Computed values

## monoclinic hafnium(IV) oxide in #14, magnesium in an interstitial position, defect charge of +2
HSE06 (partly with r²SCAN force constants) + T-matrix results
remark: not checked against measurements; the defect's scattering is probably a little low; a charged defect's resonance can depend on the cell's size; the host's anharmonic force constants fit less well than usual
lowest-lying phonon scattering resonance frequency, phase-shift derived, sharp or broad: 2.6 THz

## SnF4(001) surface, ligand transfer F* + Sn(acac)2 → acac* + SnF(acac), which hands acac to a top Sn atom (originally bonded to 6 F), A = 1.65 nm² per surface cell
rev-vdW-DF2//r²SCAN+rVV10 results
remark: not checked against measurements
E_rxn, isolated reactants to isolated products: -0.81 eV
reaction energy from the separated reactants to the adsorbed products, before desorption: -1.55 eV
desorption energy of the gaseous reaction product: 0.74 eV

## acidic Hf–O hydrolysis (cluster: Hf(OH)3-OHf(OH)3, model for: HfO2, etchant: aq. H3O⁺), hydrolysis in 1 M etchant with 4 extra explicit solvent waters
PBE0-D3(BJ)/SMD//B3LYP-D4 results
remark: this method missed its lab check; includes the metal's uptake of water; the metal may hold too few waters; forms with a further bridge, which can be much lower, were left out
ΔG of the reactant complex vs. separated reactants (25 °C): -121.1 kJ mol⁻¹
ΔGTS relative to the free reactants for Hf–O bond scission at 25 °C: -68.4 kJ mol⁻¹
G(product complex) − G(separated reactants) at 25 °C: -101.1 kJ mol⁻¹

## zero-bias junction of w-Ga0.67Sc0.33N(0001) with N-terminated VN(111) on both sides, rock-salt VN strained to fit a film 8 cation layers thick, ordered alloy with the less common cation in zigzag chains, sharp interfaces, single domain, polarized toward the interface in question
r²SCAN+rVV10 results
remark: not checked against measurements; an electrode reconstructed
2D density of Ga(film)···V(electrode) close contacts: 3.5 per nm²
minimum distance between Ga in the film and V in the electrode: 3.03 Å
interatomic distance averaged over Ga(film)···V(electrode) contacts: 3.03 Å
2D density of Sc(film)···V(electrode) close contacts: 10.6 per nm²
minimum distance between Sc in the film and V in the electrode: 3.25 Å
interatomic distance averaged over Sc(film)···V(electrode) contacts: 3.26 Å

## amorphous multicomponent oxide with In, Ga and Zn cations in a mole ratio of 4:2:3, O atom (neighbours Ga at 1.91 Å (which has 4 O), Zn at 2.03 Å (4 O), In at 2.11 Å (4 O), In at 2.22 Å (5 O); 2.43 Å from the defect) at an O vacancy (charge +2; the missing O was bonded to 2 In, 1 Ga and 1 Zn; nearest metals In at 2.0 Å, Zn at 2.3 Å, Ga at 2.3 Å, In at 2.7 Å and In at 3.4 Å), broadening of 1 eV, energy axis shifted so the ZnO peak matches experiment
LAK with a full core hole on r²SCAN geometries results
remark: not checked against measurements; a learned potential made the glass; the structure isn't a minimum in HSE06
σ_peak (O K-edge absorption, 1st of 2 peaks): 0.96 Mb
O K-edge absorption cross section at the 2nd of 2 peaks: 0.51 Mb

## O replacing As near the interface of Al2O3 on As-terminated In0.5Ga0.5As(001), 9.4 Å into the In0.5Ga0.5As from interface 2, the lower As-terminated (001) face of In0.5Ga0.5As against Al2O3, at a site bonded to 2 Ga + 2 In
HISS results
remark: one site in one model; shallow levels aren't counted
lowest-energy charge state over the entire In0.5Ga0.5As bandgap: 1 e

## O2 adsorbed on Ir(100)
detailed balance with unit sticking on RPBE//rev-vdW-DF2 results
remark: the same calculation in rev-vdW-DF2 missed its lab check on binding energies
log10(kd/s⁻¹) for desorption at 200 °C: 3.2
log10(kd/s⁻¹) for desorption at 300 °C: 5.5
log10(kd/s⁻¹) for desorption at 400 °C: 7.1

## amorphous Ga-Zn oxide (Ga:Zn = 1:2), O atom (bonded to 1 Ga and 3 Zn; 3.06 Å from the defect) at an O vacancy holding one H (charge -1; as H on metal; the missing O was bonded to 4 Zn; nearest metals Zn at 1.8 Å, Zn at 1.8 Å, Zn at 2.0 Å, Zn at 2.2 Å and Ga at 3.1 Å)
r²SCAN results
remark: such values missed their lab check; a learned potential made the glass; it may ionize in a larger cell; metals trap two of the electrons, and in HSE06 such forms are almost never as stable as charge +1
¹⁷O quadrupole coupling constant (C_Q): -3.20 MHz
electric field gradient asymmetry parameter: 0.67